## elementary step Si3H8* → SiH3SiH2* + SiH3* on Si-terminated RhSi(011) in the MnP structure (b < a < c setting)
RPBE//rev-vdW-DF2 results
remark: not checked against measurements; an adsorbate has partly split
reaction energy at infinite separation of the adsorbed species: -1.62 eV

## HfO2 in space group Pca2₁ (No. 29), (101) film, -1% biaxial strain, homogeneous switching with exchange of the polar and spacer layers
PBEsol results
remark: the same calculation in r2SCAN+rVV10 missed its lab check; real films switch at far lower fields
intrinsic coercive field from max. dE/dP along the path, forward switching: 13.7 MV/cm
intrinsic coercive field from max. dE/dP along the path, backward switching: 13.6 MV/cm

## AlMe2(OiPr) adsorbed on bare amorphous InGaZnO4, molecularly adsorbed at 0.86 per nm²
r2SCAN+rVV10 results
remark: one small patch, and a learned potential made the glass
shortest interfacial O-Zn bond, adsorbate O to substrate Zn: 1.96 Å
shortest interfacial Al-O bond, adsorbate Al to substrate O: 1.83 Å
largest change in Al–O bond distance upon adsorption: 0.162 Å
largest change in C–O bond distance upon adsorption: 0.041 Å
largest change in Al–C bond distance upon adsorption: 0.023 Å

## exit-channel complex of the gas-phase MoO2Cl2 + Si2H6 → MoH(O)2Cl + SiH3SiH2Cl ligand exchange, calculated as a singlet
ωB97M-V//ωB97X-D3(BJ) results
remark: not checked against measurements
relative enthalpy ΔH at 298 K (isolated reactants taken as zero): 16.7 kJ mol⁻¹

## dissociative attachment process e + SiFBr3 → Br + SiFBr2⁻ in the gas phase
CCSD(T)//ωB97X-D3(BJ) results
remark: not checked against measurements
0 K thermochemical threshold energy: 0.95 eV

## SiCl2F2* on Co/Si-terminated CoSi(100)
optB88-vdW//rev-vdW-DF2 results
remark: the same calculation in rev-vdW-DF2 missed its lab check; an adsorbed state has a lower form, perhaps behind a barrier
energy of adsorption (negative = exothermic): -0.58 eV
ΔE_form (ref. HF(g), SiH4(g), HCl(g), H2(g)): -4.87 eV

## the reaction Ru(PhEt)* + O* → Ru(cyclo[C(CHCH3)CHCHCHCHCH])* + OH* on Ru(10-11), PhEt: ethylbenzene
r2SCAN+rVV10//rev-vdW-DF2 results
remark: the same calculation in rev-vdW-DF2 missed its lab check; the barrier may be too low, as DFT didn't follow the whole path
activation barrier with respect to the separately adsorbed reactants: 1.26 eV

## cubic gallium(III) antimonide, point defect B_{i}
r2SCAN+rVV10 results
remark: the guest may have taken a host atom's site
d_min(B–Sb), q = +1: 2.36 Å

## Si vacancy near the SiO2/Si(001) interface (model 3), 4.8 Å into the Si from interface 2, Si coordination 4
HSE06 results
remark: one site in one model; one charge is only metastable; a nearby site is lower; a lower state of another sort isn't counted; the defect moves or rebonds away from this site; the carrier is trapped on other atoms nearby; not converged with the cell's size; this method missed its lab check
-1/-2 trap level above the silicon valence band edge: 1.28 eV
trap depth below the Si conduction band, -1/-2 transition: -0.15 eV
(-1/-2) charge transition level above the VBM of amorphous SiO2: 5.43 eV
EC − Et (-1/-2, a-SiO2): 2.04 eV

## gas-phase negative ion formation via e⁻ + RhI4 → RhI3 + I⁻
ωB97M-V//ωB97X-D3(BJ) results
remark: not checked against measurements; a ground state's spin is unsure
0 K thermochemical threshold energy: -1.85 eV

## TaCl5 adsorbate on a hydroxylated monoclinic ZrO2(-111) surface with a bridging OH coverage of 4.5 per nm², molecularly adsorbed at 0.75 per nm²
r2SCAN+rVV10 results
remark: not checked against measurements; a bond of the surface opens
adsorption energy, defined as E(adsorbate/surface) − E(surface) − E(free adsorbate): -2.95 eV

## gas-phase dissociation InMe2(OH2) → InMe2 + H2O
r2SCAN-D4//ωB97X-D3(BJ) results
remark: not checked against measurements
bond strength (BDE, 0 K): 0.32 eV

## interstitial F in a non-crystalline In-Ga-Zn mixed oxide (In:Ga:Zn = 2:1:1 by moles of metal), fluoride-type F with two Zn nearest neighbors (1.96, 2.03 Å), defect in the -1 state
r2SCAN results
remark: a learned potential made the glass
highest harmonic vibrational frequency of the defect atoms (host fixed): 357 cm⁻¹
AIM charge q(F) of that atom: -0.78 e

## am-Ga2O3, Ga atom (bonded to 5 O at 1.86 to 1.99 Å), quenched structure 3, no defects
LAK on r2SCAN geometries results
remark: such values missed their lab check; a learned potential made the glass; the sign means little, as η is near 1
gallium-71 quadrupolar coupling C_Q: -10.3 MHz

## pre-reaction complex of the gas-phase insertion IrCl(CO)3 + SiH2 → Ir(SiH2Cl)(CO)3, calculated as a singlet
r2SCAN-D4//ωB97X-D3(BJ) results
remark: not checked against measurements
relative enthalpy ΔH at 298 K (isolated reactants taken as zero): -180.9 kJ mol⁻¹

## gallium-doped wurtzite ZnO (4.17% of the cation sites) with 2.08% compensating cation vacancies, no applied stress, one SQS realization with cell contents Zn45Ga2O48, uniformly poled (one domain)
LDA results
remark: not checked against measurements
piezoelectric tensor component e33: 1.28 C/m2
piezoelectric tensor component e31: -0.77 C/m2
piezoelectric tensor component e15: -0.51 C/m2
effective piezoelectric stress coefficient e31,f of a clamped film: -1.42 C/m2

## AlN(10-10), with one OH on each top Al and one H on each top N, after replacing 4.3 OH per nm² by Cl, reaction OH(surface) + HCl(g) → Cl(surface) + H2O(g), 0.93 nm² supercell
r2SCAN+rVV10 results
remark: not checked against measurements; the starting surface has a lower form
integral reaction energy at this coverage, averaged from zero coverage: -0.11 eV
average ΔE of reaction over the coverage range from 2.2 per nm² to the present coverage: -0.05 eV

## gas-phase reaction P(CF3)Cl2 → PCl2 + CF3
a collision-limit estimate on ωB97M(2)//PBE0-D3(BJ) results
remark: not checked against measurements
upper limit of log10 k∞ (k∞ in s⁻¹) at 200 °C: -10.6
upper limit of log10 k∞ (k∞ in s⁻¹) at 300 °C: -5.4
upper limit of log10 k∞ (k∞ in s⁻¹) at 400 °C: -1.8

## the reaction CCHCHCCHC* → CHCCHCHC* + C* on Ir(111)
harmonic transition-state theory on r2SCAN+rVV10//rev-vdW-DF2 results
remark: the same calculation in rev-vdW-DF2 missed its lab check on barriers
base-10 logarithm of the forward reaction rate constant in s⁻¹ at 200 °C: -0.5
base-10 logarithm of the forward reaction rate constant in s⁻¹ at 300 °C: 1.9
base-10 logarithm of the forward reaction rate constant in s⁻¹ at 400 °C: 3.6
common logarithm of the rate constant of the back reaction in s⁻¹ per site, at 300 °C and unit coverages: 2.3

## SiN:H (Si-rich, amorphous, H content 13 at.%, model Si52N56H16), one H2O molecule
transition-state theory on rev-vdW-DF2 on r2SCAN+rVV10 geometries results
remark: not checked against measurements; the glass is a bond-switching model; for the intact gas, which may also react with the glass; may be too low, as a cell with no path isn't counted; uncertain by an order of magnitude or more; a real film may be far more permeable
log10 of the permeability in mol/(m s Pa) (dilute gas, 200 °C, median from one cell): -61.6
log10 of the permeability in mol/(m s Pa) (dilute gas, 400 °C, median from one cell): -48.2

## antipolar orthorhombic (Pbca) Hf0.75Zr0.25O2 with uncompensated vacancies on 4.69% of the O sites, stress-free, one quasi-random Hf24Zr8O61 cell
r2SCAN+rVV10 results
crystal volume per cation-sublattice site: 32.89 Å³

## L10 TiAl(111) with a flat, clean surface, 1×1 surface unit cell
LAK + Boltzmann transport results
remark: the same calculation in r2SCAN missed its lab check on pure metals
degree of diffuse electron scattering, 1 - p (0 when purely specular): 0.813
(ρ_film − ρ0)·t/2 for a thick film with two identical surfaces, averaged over current directions: 14.82 μΩ cm nm
one surface's contribution to (ρ − ρ0)d in a thick film with current along [1-10]: 12.06 μΩ cm nm
one surface's contribution to (ρ − ρ0)d in a thick film with current along [11-2]: 17.57 μΩ cm nm
pre-relaxation diffuseness 1 - p of electron scattering (0 if perfectly specular): 0.792
dρ/d(1/t) per surface in the thick-film limit for specularity parameter p = 0: 18.22 μΩ cm nm

## reaction GeHBr2(g) + e⁻ → GeHBr⁺(g) + Br⁻(g) + e⁻
PBE0-D3(BJ)//ωB97X-D3(BJ) results
remark: not checked against measurements
0 K thermochemical threshold energy: 8.00 eV

## a-SiO2 with an areal fluorine density of 4.1×10¹⁴ cm⁻², ligand transfer F* + Hacac → acac* + HF, which hands acac to a top Si atom (originally bonded to 3 O and 1 F), 1.45 nm² supercell
rev-vdW-DF2//r2SCAN+rVV10 results
remark: not checked against measurements; one patch of a glass that a learned potential made
energy of adsorption before the reaction step (negative if bound): -0.57 eV
net reaction energy including product desorption, relative to the separated reactants: 0.55 eV
reaction energy from the separated reactants to the adsorbed products, before desorption: 0.34 eV
E_des of the gaseous product: 0.20 eV